DFT results

We ran LDA on MgSc2Au [P4/mmm] and found that its calculated VBM–CBM gap is 0.0 eV.

We ran PET-OMAD-S (machine-learned potential) on CaAuAs [P6_3mc] and found that its V/N is 22 A^3/atom.

We ran GFN1-xTB (tight binding) on Al6NP5 [Pmm2] and found that its θD from elastic constants is 492.0 K.

We ran PBEsol on Mn6Zn2CN [Fm-3m] and found that its bulk modulus K is 219 GPa.

We ran mBEEF on Sr2Cd3O5 [Immm] (remark: doubtful: it includes the strain energy of another functional's geometry) and found that its formation energy from the elements is -1.8 eV/atom.

We ran HSE06 on CaGe4O9 [C2] and found that its formation energy from the elements is -1.9 eV/atom.

When GaAl2As2Sb [P3m1] is calculated with PET-MAD-S 1.6 (machine-learned potential), the Hill-averaged shear modulus GH is 35.04 GPa, the Young's modulus E in the Hill approximation is 87.95 GPa, the stiffness matrix element C11 is 110.0 GPa, the stiffness matrix element C12 is 35.92 GPa, the stiffness matrix element C13 is 30.54 GPa and the stiffness matrix element C33 is 124.7 GPa.

We ran PBEsol on NbMo3 [Immm] and found that its density of electronic states g(E) within roughly 0.2 eV on either side of the Fermi level is 0.503 states/eV per atom, its ⟨vF⟩ is 7.149 10⁵ m/s, its Hill-averaged shear modulus GH is 111.4 GPa, its Young's modulus E in the Hill approximation is 291.9 GPa, its Drude plasma energy ħω_p averaged over directions is 7.706 eV and its direction-averaged ρλ is 7.402 10⁻¹⁶ Ω m².

When Ba2AuP [R-3m] is calculated with TASK, the electron band mass is 0.41 m₀.

When CaAu2Sn2 [P2_1/m] is calculated with r²SCAN (remark: without LO-TO splitting), the highest phonon wavenumber at q = 0 (without LO–TO splitting) is 170 cm^-1.

When Cs2SrF4 [I4/mmm] is calculated with r²SCAN, the length of lattice vector a is 4.734 Å, the unit-cell parameter c is 14.94 Å, the crystallographic density Dx is 4.258 g/cm3, the average distance from each atom to its closest neighbor is 2.517 Å, the shortest center-to-vertex distance in the Cs coordination polyhedron is 2.860 Å and the longest Cs bond length in the first coordination shell is 2.860 Å.

We ran r²SCAN on Sn3P4 [P-43m] and found that its orientationally averaged effective hole mass (harmonic average) is 0.407 m₀.

When CaSn2Sb [P4/mmm] is calculated with LDA, the lowest q = 0 optical phonon frequency ν_opt (minus sign if imaginary) is 62.69 cm^-1.

When Mg3Cd2Se5 [I-4m2] is calculated with PET-MAD-S 1.6 (machine-learned potential) (remark: without LO-TO splitting), the highest phonon wavenumber at q = 0 (without LO–TO splitting) is 322 cm^-1.

We ran HSE06 on Sc2GaAlN4 [I-4] (+0.8% biaxial strain in the (001) plane) and found that its calculated VBM–CBM gap is 4.0 eV.

We ran HSE06 on MgBi2HfO6 [R3] and found that its calculated lowest direct bandgap is 4.476 eV.

We ran PBEsol on CaPtSi [P4/nmm] and found that its density of electronic states g(E) within roughly 0.2 eV on either side of the Fermi level is 0.572 states/eV per atom, its Drude plasma energy ħω_p averaged over directions is 4.400 eV, its basal-plane Drude plasma energy ħω_p is 5.010 eV, its c-axis Drude plasma frequency is 2.807 eV, its direction-averaged ρλ is 13.64 10⁻¹⁶ Ω m² and its ρ0λ within the basal plane is 10.35 10⁻¹⁶ Ω m².

When Ca2AsPS6 [R3] (ε_biax = +0.5% in the (0001) plane) is calculated with r2SCAN+D3(BJ), the V/N is 24 A^3/atom.

When BaCa4Cd [P4/mmm] (ε_biax = -3% in the (001) plane) is calculated with r²SCAN, the V/N is 41 A^3/atom.

Measurements on unstrained Ni3C (R-3c) find a = 4.553, c = 12.92 Å. Measurements on unstrained Ni3C (trigonal, R-3c) find a density of 7.957 g/cm³. We ran r²SCAN on Ni3C [R-3c] (+2% biaxial strain in the (10-10) plane) and found that its unit-cell parameter c is 13.08 Å, its crystallographic density Dx is 8.009 g/cm3, its average distance from each atom to its closest neighbor is 1.869 Å, its shortest center-to-vertex distance in the Ni coordination polyhedron is 1.868 Å, its longest Ni bond length in the first coordination shell is 1.884 Å and its strain component in the direction normal to (10-10) is -2.203 %.

We ran PBEsol on LuTaSe4 [P2/c] (-3% uniaxial strain along [010], other dimensions held) and found that its strain energy Es is 7.583 meV atom⁻¹ and its uniaxial stress (tension positive) is -3.566 GPa.

We ran SevenNet-0 (machine-learned potential) on SrLaZnNbO6 [P1] (in the unit cell of BaLaZnNbO6) (remark: without LO-TO splitting) and found that its highest phonon wavenumber at q = 0 (without LO–TO splitting) is 696 cm^-1.

In experiments on unstrained AgCl (rock-salt, Fm-3m), the band gap is 3.2 eV (300 K, indirect). We ran LDA on rock-salt silver chloride [Fm-3m] (+0.8% uniaxial deformation along [111]) and found that its calculated VBM–CBM gap is 0.6 eV.

We ran r2SCAN+SOC on TaNb3AsBi3 [Pmm2] (uniaxial ε_[010] = +2.4%, ε⊥ = 0) and found that its calculated VBM–CBM gap is 0.0 eV.